Calculated properties

Compound  Space group  Theory  Calculated band gap [eV]
KScBr4  C2/c  HSE06  4.14